Simulation summary

Compound; Space group; Case; Functional; Remark; ²⁷Al C_Q [MHz]
wurtzite aluminium nitride; P6₃mc; complex of a calcium dopant on an aluminum site and a sulfur dopant on a nitrogen site, charge +1, spin 1/2, about Cs symmetry, nucleus: Al with 4 N at 1.86 to 1.90 Å, 1.9 Å from the atom with the most spin, mean of 2 alike; DD-PBE0 on HSE06 geometries; the sign means little, as η is near 1; 5.74